Compound  System  Functional  Remark  Result
melt-quenched amorphous Te$_{33.33}$O$_{66.67}$  oxygen vacancy defect (Vac$_{O}$), ⟨…⟩ over sites  HSE06  this method missed its lab check; a learned potential made the glass  vertical level above valence band (charge -1 to 0) 1.26 eV; vertical level below conduction band (charge -1 to 0) 2.67 eV; vertical level above valence band (charge -1 to -2) 3.40 eV; vertical level below conduction band (charge -1 to -2) 0.52 eV; vertical level above valence band (charge -2 to -1) 1.12 eV; vertical level below conduction band (charge -2 to -1) 2.80 eV
melt-quenched amorphous As$_{42}$Se$_{35}$Te$_{23}$  -  r²SCAN+rVV10  a learned potential made the glass  harmonic heat capacity (100 K) 0.206 J/(g K); harmonic heat capacity (150 K) 0.241 J/(g K); harmonic heat capacity (200 K) 0.257 J/(g K); harmonic heat capacity (250 K) 0.265 J/(g K); harmonic heat capacity (300 K) 0.270 J/(g K); harmonic heat capacity (400 K) 0.275 J/(g K)
melt-quenched amorphous 81SiO$_{2}$–10.1P$_{2}$O$_{5}$–8.9Al$_{2}$O$_{3}$ (mol%)  -  r²SCAN+rVV10  a learned potential made the glass; the cells have voids; this method failed its lab check; its conductivities tend to be low  Allen-Feldman thermal conductivity (600 K) 1.06 W/(m K)
amorphous In32Zn30Ga22Ge16 oxide  -  r²SCAN+rVV10  a learned potential made the glass  density 5.800 g/cm³; Young's modulus 96.698 GPa; mean coordination of the cations 4.898; mean bond length 2.004 Å; formation energy -1.780 eV/atom
melt-quenched amorphous 89SiO$_{2}$–11TiO$_{2}$ (mol%)  -  r²SCAN+rVV10  a learned potential made the glass  harmonic heat capacity (100 K) 0.261 J/(g K); harmonic heat capacity (150 K) 0.407 J/(g K); harmonic heat capacity (200 K) 0.530 J/(g K); harmonic heat capacity (250 K) 0.635 J/(g K); harmonic heat capacity (300 K) 0.722 J/(g K); harmonic heat capacity (400 K) 0.856 J/(g K)
melt-quenched amorphous Si$_{65}$N$_{18}$C$_{17}$ (mass density 2.502 g cm⁻³)  -  r²SCAN+rVV10  a learned potential made the glass  Cahill-Pohl minimum thermal conductivity at 300 K 1.3 W/(m K); Cahill-Pohl minimum thermal conductivity at high temperature 1.7 W/(m K); longitudinal speed of sound 8.53 km/s; transverse speed of sound 5.24 km/s
melt-quenched amorphous Ge$_{29}$Ga$_{14}$Se$_{40}$Te$_{17}$  -  r²SCAN+rVV10  a learned potential made the glass; this method failed its lab check; its conductivities tend to be low  Allen-Feldman thermal conductivity (100 K) 0.162 W/(m K); Allen-Feldman thermal conductivity (150 K) 0.174 W/(m K); Allen-Feldman thermal conductivity (200 K) 0.178 W/(m K); Allen-Feldman thermal conductivity (250 K) 0.181 W/(m K); Allen-Feldman thermal conductivity (400 K) 0.183 W/(m K); Allen-Feldman thermal conductivity (500 K) 0.184 W/(m K)
melt-quenched amorphous 68Ta$_{2}$O$_{5}$–18Nb$_{2}$O$_{5}$–14Al$_{2}$O$_{3}$ (mol%)  -  r²SCAN+rVV10  a learned potential made the glass  mean Born charge (Al) 3.38 e; mean Born charge (Nb) 5.96 e; mean Born charge (O) -2.45 e; mean Born charge (Ta) 6.18 e
melt-quenched amorphous 80.2HfO$_{2}$–15.6Ta$_{2}$O$_{5}$–4.2Y$_{2}$O$_{3}$ (mol%)  -  r²SCAN+rVV10  a learned potential made the glass  density 8.692 g/cm³; Young's modulus 131.419 GPa; mean coordination of the cations 6.342; mean bond length 2.095 Å; formation energy -3.540 eV/atom
amorphous Zr48Co30Ti13Cu9  -  r2SCAN  a learned potential made the glass  density 7.038 g/cm³; mean coordination 12.237; mean bond length 2.910 Å; formation energy -0.076 eV/atom
melt-quenched amorphous Si$_{0.7}$Mg$_{0.3}$O$_{0.523}$N$_{0.785}$  -  r²SCAN+rVV10  a learned potential made the glass  density 2.90 g/cm³
amorphous Ti63Al24La13 oxide  -  r²SCAN+rVV10  a learned potential made the glass; this method failed its lab check; its conductivities tend to be low  Allen-Feldman thermal conductivity at 300 K 1.10 W/(m K); thermal diffusivity at 300 K 0.433 mm²/s
melt-quenched amorphous 43.1Al$_{2}$O$_{3}$–19.5La$_{2}$O$_{3}$–27.6ZrO$_{2}$–9.8SiO$_{2}$ (mol%)  -  r²SCAN with HSE06's shift  a learned potential made the glass  theoretical Tauc gap 5.587 eV; refractive index at 633 nm 1.876
amorphous As16P5Se79  -  r2SCAN  a learned potential made the glass  static dielectric constant 9.885
melt-quenched amorphous Zr$_{16.67}$Si$_{16.67}$O$_{66.67}$  carbon at the oxygen position (C$_{O}$), ⟨…⟩ over sites  HSE06  this method failed its lab check; a learned potential made the glass  transition level above valence band (+2/+1) 3.07 eV; transition level below conduction band (+2/+1) 2.50 eV; transition level above valence band (+1/0) 3.32 eV; transition level below conduction band (+1/0) 2.25 eV; transition level above valence band (0/-1) 3.80 eV; transition level below conduction band (0/-1) 1.77 eV
melt-quenched amorphous 63.4HfO$_{2}$–22Al$_{2}$O$_{3}$–14.6SiO$_{2}$ (mol%)  -  r²SCAN with HSE06's shift  a learned potential made the glass  theoretical Tauc gap 5.775 eV; refractive index at 633 nm 1.891